1. low-density a-InGaZnO4 (ρ = 4.75 g/cm³), O atom (of a hydroxyl; neighbours Ga at 1.87 Å (which has 4 O), In at 2.19 Å (6 O), In at 2.60 Å (5 O); H at 0.993 Å; 0.99 Å from the defect) at interstitial H (charge +1; as a hydroxyl; nearest metals Ga at 2.3 Å, Ga at 2.6 Å, In at 2.7 Å, Ga at 2.9 Å and Ga at 3.1 Å): r²SCAN with half a core hole (remark: such values missed their lab check; a learned potential made the glass; includes a lasting rearrangement of the glass) O K-edge XANES onset shift (same atom, with defect minus without) 1.53 eV, O K-edge absorption centroid shift relative to the same atom without the defect 1.47 eV
2. amorphous In-Ga-Zn oxide (In:Ga:Zn = 4:1:1), O atom (neighbours In at 2.09 Å (which has 5 O), In at 2.10 Å (5 O), In at 2.13 Å (5 O), In at 2.26 Å (5 O); 2.72 Å from the defect) at an O vacancy (charge 0; the missing O was bonded to 3 In and 2 Zn; nearest metals In at 1.5 Å, In at 2.3 Å, In at 2.4 Å, Zn at 2.4 Å and Zn at 2.5 Å): LAK with a full core hole on r²SCAN geometries (remark: such values missed their lab check; a learned potential made the glass) O K-edge XANES onset shift (same atom, with defect minus without) -0.24 eV, O K-edge absorption centroid shift relative to the same atom without the defect -0.01 eV
3. amorphous In2O3, O atom (neighbours In at 2.10 Å (which has 4 O), In at 2.17 Å (5 O), In at 2.24 Å (6 O), In at 2.41 Å (5 O); 2.57 Å from the defect) at an O vacancy (charge +2; the missing O was bonded to 3 In; nearest metals In at 2.2 Å, In at 2.4 Å, In at 2.6 Å, In at 3.0 Å and In at 3.4 Å): r²SCAN with a full core hole (remark: such values missed their lab check; a learned potential made the glass) O K-edge XANES onset shift (same atom, with defect minus without) -0.11 eV, O K-edge absorption centroid shift relative to the same atom without the defect 0.01 eV
4. a-In–Ga–Zn–O with cation ratio In:Ga:Zn = 10:1:1, O atom (neighbours Ga at 1.84 Å (which has 4 O), In at 2.02 Å (6 O), In at 2.10 Å (6 O); 2.98 Å from the defect) at an O vacancy (charge 0; the missing O was bonded to 2 Ga and 1 Zn; nearest metals Ga at 1.5 Å, Ga at 1.7 Å, Zn at 2.1 Å, Ga at 3.2 Å and In at 3.5 Å): r²SCAN with a full core hole (remark: such values missed their lab check; a learned potential made the glass; it may ionize in a larger cell) O K-edge XANES onset shift (same atom, with defect minus without) -0.41 eV, O K-edge absorption centroid shift relative to the same atom without the defect 0.41 eV
5. a-In-Ga-O (cation ratio In:Ga = 2:1), O atom (of a hydroxyl; neighbours In at 2.13 Å (which has 5 O), In at 2.14 Å (6 O); H at 0.977 Å; 0.98 Å from the defect) at interstitial H (charge +1; as a hydroxyl; nearest metals In at 2.6 Å, In at 2.8 Å, In at 2.8 Å, Ga at 3.3 Å and In at 3.6 Å): r²SCAN with half a core hole (remark: such values missed their lab check; a learned potential made the glass) O K-edge XANES onset shift (same atom, with defect minus without) 1.39 eV, O K-edge absorption centroid shift relative to the same atom without the defect 1.34 eV
6. amorphous Ga-Zn oxide (Ga:Zn = 1:1), O atom (of a hydroxyl; neighbours Zn at 1.94 Å (which has 4 O), Zn at 2.08 Å (4 O), Zn at 2.20 Å (4 O); H at 0.968 Å; 0.97 Å from the defect) at interstitial H (charge +1; as a hydroxyl; nearest metals Zn at 2.3 Å, Zn at 2.4 Å, Zn at 2.4 Å, Zn at 2.6 Å and Ga at 3.6 Å): r²SCAN with a full core hole (remark: such values missed their lab check; a learned potential made the glass) O K-edge XANES onset shift (same atom, with defect minus without) 1.60 eV, O K-edge absorption centroid shift relative to the same atom without the defect 0.89 eV
7. a-In–Ga–Zn–O with cation ratio In:Ga:Zn = 1:3:6, O atom (neighbours Zn at 1.87 Å (which has 4 O), Zn at 1.97 Å (4 O), Zn at 2.03 Å (4 O), In at 2.23 Å (5 O); 3.72 Å from the defect) at an O vacancy (charge +2; the missing O was bonded to 1 In and 3 Zn; nearest metals Zn at 2.0 Å, Zn at 2.0 Å, In at 2.4 Å, Zn at 2.5 Å and Zn at 2.9 Å): r²SCAN with a full core hole (remark: such values missed their lab check; a learned potential made the glass) O K-edge XANES onset shift (same atom, with defect minus without) 0.19 eV, O K-edge absorption centroid shift relative to the same atom without the defect 0.02 eV
8. a-In-Ga-O (cation ratio In:Ga = 1:2), O atom (of a hydroxyl; neighbours Ga at 1.96 Å (which has 5 O), In at 2.23 Å (6 O); H at 0.971 Å; 0.97 Å from the defect) at interstitial H (charge +1; as a hydroxyl; nearest metals Ga at 2.5 Å, Ga at 2.7 Å, Ga at 2.7 Å, In at 2.7 Å and Ga at 3.3 Å): r²SCAN with half a core hole (remark: such values missed their lab check; a learned potential made the glass) O K-edge XANES onset shift (same atom, with defect minus without) 1.65 eV, O K-edge absorption centroid shift relative to the same atom without the defect 1.00 eV
9. a-In-Zn-O (cation ratio In:Zn = 1:3), O atom (neighbours Zn at 1.87 Å (which has 4 O), Zn at 1.88 Å (4 O), Zn at 1.93 Å (4 O); 2.94 Å from the defect) at an O vacancy (charge 0; the missing O was bonded to 2 In and 1 Zn; nearest metals In at 2.0 Å, In at 2.1 Å, Zn at 2.6 Å, Zn at 2.8 Å and Zn at 3.4 Å): r²SCAN with half a core hole (remark: such values missed their lab check; a learned potential made the glass; it may ionize in a larger cell) O K-edge XANES onset shift (same atom, with defect minus without) -0.13 eV, O K-edge absorption centroid shift relative to the same atom without the defect -0.07 eV
10. a-Ga-Zn-O (cation ratio Ga:Zn = 1:5), O atom (of a hydroxyl; neighbours Zn at 1.97 Å (which has 4 O), Zn at 2.04 Å (4 O), Zn at 2.12 Å (5 O); H at 0.987 Å; 0.99 Å from the defect) at interstitial H (charge +1; as a hydroxyl; nearest metals Zn at 2.4 Å, Zn at 2.4 Å, Zn at 2.5 Å, Zn at 2.5 Å and Zn at 2.7 Å): r²SCAN with half a core hole (remark: such values missed their lab check; a learned potential made the glass) O K-edge XANES onset shift (same atom, with defect minus without) 2.02 eV, O K-edge absorption centroid shift relative to the same atom without the defect 1.07 eV
11. a-In-Ga-O (cation ratio In:Ga = 1:1), O atom (neighbours Ga at 1.92 Å (which has 6 O), In at 2.03 Å (4 O), In at 2.20 Å (6 O); 3.03 Å from the defect) at an O vacancy (charge 0; the missing O was bonded to 1 In and 2 Ga; nearest metals In at 1.3 Å, Ga at 1.6 Å, In at 3.5 Å, Ga at 3.5 Å and Ga at 3.5 Å): r²SCAN with half a core hole (remark: such values missed their lab check; a learned potential made the glass; includes a lasting rearrangement of the glass) O K-edge XANES onset shift (same atom, with defect minus without) -1.07 eV, O K-edge absorption centroid shift relative to the same atom without the defect -0.03 eV
12. amorphous In-Ga-Zn oxide (In:Ga:Zn = 3:1:1), O atom (neighbours Ga at 1.91 Å (which has 4 O), Zn at 2.05 Å (4 O), In at 2.27 Å (5 O), In at 2.32 Å (5 O); 2.73 Å from the defect) at an O vacancy (charge 0; the missing O was bonded to 3 In; nearest metals In at 1.7 Å, In at 1.9 Å, In at 2.0 Å, In at 3.6 Å and Zn at 3.7 Å): LAK with a full core hole on r²SCAN geometries (remark: such values missed their lab check; a learned potential made the glass) O K-edge XANES onset shift (same atom, with defect minus without) -0.44 eV, O K-edge absorption centroid shift relative to the same atom without the defect -0.08 eV
13. a-In-Ga-O (cation ratio In:Ga = 1:5), O atom (neighbours Ga at 1.88 Å (which has 5 O), Ga at 1.89 Å (5 O), Ga at 1.98 Å (4 O); 2.93 Å from the defect) at an O vacancy (charge 0; the missing O was bonded to 3 Ga; nearest metals Ga at 1.4 Å, Ga at 1.7 Å, Ga at 2.8 Å, Ga at 3.1 Å and Ga at 3.3 Å): LAK with a full core hole on r²SCAN geometries (remark: such values missed their lab check; a learned potential made the glass; includes a lasting rearrangement of the glass) O K-edge XANES onset shift (same atom, with defect minus without) -0.75 eV, O K-edge absorption centroid shift relative to the same atom without the defect 0.09 eV
14. a-In-Zn-O (cation ratio In:Zn = 5:1), O atom (neighbours In at 2.10 Å (which has 5 O), In at 2.11 Å (6 O), In at 2.14 Å (5 O), In at 2.34 Å (6 O); 2.11 Å from the defect) at an O vacancy (charge +2; the missing O was bonded to 4 In; nearest metals In at 2.1 Å, In at 2.4 Å, In at 2.6 Å, In at 3.1 Å and In at 3.1 Å): r²SCAN with half a core hole (remark: such values missed their lab check; a learned potential made the glass) O K-edge XANES onset shift (same atom, with defect minus without) 0.36 eV, O K-edge absorption centroid shift relative to the same atom without the defect -0.01 eV
15. a-In–Ga–Zn–O with cation ratio In:Ga:Zn = 2:2:1, O atom (of a hydroxyl; neighbours Zn at 1.99 Å (which has 4 O), In at 2.12 Å (6 O), In at 2.55 Å (6 O); H at 0.985 Å; 0.98 Å from the defect) at interstitial H (charge +1; as a hydroxyl; nearest metals Zn at 2.5 Å, Zn at 2.7 Å, Ga at 2.8 Å, In at 2.8 Å and In at 2.9 Å): r²SCAN with a full core hole (remark: such values missed their lab check; a learned potential made the glass) O K-edge XANES onset shift (same atom, with defect minus without) 2.30 eV, O K-edge absorption centroid shift relative to the same atom without the defect 0.97 eV
16. amorphous In-Ga oxide (In:Ga = 3:1), O atom (of a hydroxyl; neighbours In at 2.24 Å (which has 6 O), In at 2.28 Å (5 O), In at 2.33 Å (6 O); H at 1.004 Å; 1.0 Å from the defect) at interstitial H (charge +1; as a hydroxyl; nearest metals In at 2.6 Å, In at 2.6 Å, In at 2.6 Å, In at 2.8 Å and In at 3.2 Å): r²SCAN with a full core hole (remark: such values missed their lab check; a learned potential made the glass; includes a lasting rearrangement of the glass) O K-edge XANES onset shift (same atom, with defect minus without) 1.52 eV, O K-edge absorption centroid shift relative to the same atom without the defect 1.07 eV